{"formula": "a free-standing (001) film of 6 cation layers cut from antipolar orthorhombic (Pbca) Hf0.5Zr0.5O2", "case": "indexed on a 10.0 × 5.2 × 5.1 Å cell, Hf and Zr in alternate planes, at +3% biaxial strain, bare", "xc": "one-shot HSE06 on r2SCAN+rVV10 orbitals and geometries", "remark": "not checked against measurements; it may have no barrier to the lower form; only metastable", "surface energy γ (mean of both faces, relative to the equally strained crystal) [J/m^2]": 1.43, "ΔE vs. unstrained bulk m-phase (P21/c) [meV per cation]": 563.7}